Calculated properties

gas-phase ion-pair formation e⁻ + SiHMe3 → SiHMe2⁺ + CH3⁻ + e⁻
functional: CCSD(T)//ωB97X-D3(BJ)
remark: not checked against measurements
thermochemical threshold energy at 0 K: 10.57 eV

the gas-phase dissociative ionization e⁻ + MoO2ClI → MoO2I⁺ + Cl + 2 e⁻
functional: ωB97M-V//ωB97X-D3(BJ)
remark: not checked against measurements
thermochemical threshold energy at 0 K: 13.23 eV